Simulation summary

| formula | case | theory | remark | result |
|---|---|---|---|---|
| interface formed by joining the bcc tungsten (110) and C40 NbSi2 (0001) surfaces | lower crystal first, 11:4 ratio of surface cells, max. strain 2.1%, 11° between close-packed directions of adjacent crystals | PBEsol+SOC + Landauer transport | the same calculation in r2SCAN missed its lab check on sharp joins of pure metals; an idealized interface | specific resistance 2.88 fΩ m²; mean electron reflection probability (incident from the lower W) 72.7 %; mean electron reflection probability (incident from the upper NbSi2) 43.7 %; Landauer conductance per area 0.2024 ×10¹⁵ S/m² |
| bcc Mo(110) / 9 atomic planes of O-terminated monoclinic MoO2(010) / bcc W(110) junction | layers given from bottom to top, coincidence supercell of 12:3:12 surface cells, strain ≤ 3.8%, close-packed directions rotated by 12° then 12° from one crystal to the next | r2SCAN + Landauer transport | this method missed its lab check on sharp joins of pure metals; an idealized interface; a layer is distorted or partly rebuilt; a lower structure may exist | specific resistance 4.84 fΩ m²; mean electron reflection probability (incident from the lower Mo) 85.4 %; mean electron reflection probability (incident from the upper W) 79.6 %; Landauer conductance per area 0.1703 ×10¹⁵ S/m² |
| (11-21)[1-100] symmetric tilt grain boundary of hcp Ti | - | LAK + Landauer transport | the same calculation in r2SCAN missed its lab check; a lower structure may exist | specific resistance 2.55 fΩ m²; mean electron reflection probability 60.3 %; Landauer conductance per area 0.2359 ×10¹⁵ S/m² |
| Cu(111) (A1)/Ru(0001) (A3) heterojunction | lower crystal first, 16:13 ratio of surface cells, max. strain 1.9%, 14° between close-packed directions of adjacent crystals | r2SCAN + Landauer transport | this method missed its lab check; an idealized interface | specific resistance 1.10 fΩ m²; mean electron reflection probability (incident from the lower Cu) 51.7 %; mean electron reflection probability (incident from the upper Ru) 67.5 %; Landauer conductance per area 0.5400 ×10¹⁵ S/m² |
| contact between two silicon-terminated (111) faces of fluorite-phase CoSi2 with 27.8 oxygen atoms per square nanometer in between | stack order bottom → top, close-packed atomic rows parallel, both electrodes aligned | LAK + Landauer transport | the same calculation in r2SCAN missed its lab check on sharp joins of pure metals; an idealized interface; may not be converged; tunneling, so only an order of magnitude; a lower structure may exist | specific resistance 15200 fΩ m²; mean electron reflection probability 100 %; Landauer conductance per area 6.565e-05 ×10¹⁵ S/m² |
| fcc Rh(111) / 1 atomic plane of bcc W(110) / fcc Rh(111) junction | stack listed bottom to top, 6:5:6 surface unit cells, maximum strain 2.6%, twist between close-packed rows of successive crystals 19° then 19°, leads twinned | LAK + Landauer transport | the same calculation in r2SCAN missed its lab check on sharp joins of pure metals; an idealized interface; a layer is distorted or partly rebuilt | specific resistance 1.08 fΩ m²; mean electron reflection probability 71.0 %; Landauer conductance per area 0.6553 ×10¹⁵ S/m² |
| Σ25 (534)[11-2] symmetric tilt grain boundary in bcc Ta | - | PBEsol + Landauer transport | the same calculation in r2SCAN missed its lab check | specific resistance 0.562 fΩ m²; mean electron reflection probability 49.8 %; Landauer conductance per area 0.8866 ×10¹⁵ S/m² |
| Σ25 (534)[11-2] symmetric tilt grain boundary in bcc W | - | PBEsol + Landauer transport | the same calculation in r2SCAN missed its lab check | specific resistance 1.19 fΩ m²; mean electron reflection probability 52.4 %; Landauer conductance per area 0.4394 ×10¹⁵ S/m² |
| the Σ51 (551)[1-10] symmetric tilt grain boundary in CsCl-type RuAl | - | r2SCAN + Landauer transport | this method missed its lab check on pure metals' clean boundaries | specific resistance 0.516 fΩ m²; mean electron reflection probability 41.4 %; Landauer conductance per area 0.8026 ×10¹⁵ S/m² |
| B1-TiN(111)/fcc-Al(111) interface with Ti-terminated TiN | listed bottom to top, strain ≤ 3%, close-packed rows parallel | r2SCAN + Landauer transport | this method missed its lab check on sharp joins of pure metals; an idealized interface | specific resistance 2.51 fΩ m²; mean electron reflection probability (incident from the lower TiN) 76.7 %; mean electron reflection probability (incident from the upper Al) 76.5 %; Landauer conductance per area 0.3053 ×10¹⁵ S/m² |
| (413) twin boundary in C11b WSi2 | - | r2SCAN + Landauer transport | this method missed its lab check on pure metals' clean boundaries; sensitive to the cell, as the crystal has few channels; may not be converged | specific resistance 28.4 fΩ m²; mean electron reflection probability 80.0 %; Landauer conductance per area 0.02819 ×10¹⁵ S/m² |
| Cu substituting for Al at the asymmetric 31° grain boundary (-5 -3 4)/(-3 2 1) in θ-CuAl2 | most favorable arrangement found at an antisite density of 7.25 nm⁻² | PBEsol + Landauer transport | the same calculation in r2SCAN missed its lab check on pure metals' clean boundaries; may depend on the cell's size | specific resistance 1.24 fΩ m²; mean electron reflection probability (incident from the (-5 -3 4) grain) 55.6 %; mean electron reflection probability (incident from the (-3 2 1) grain) 54.2 %; Landauer conductance per area 0.4414 ×10¹⁵ S/m² |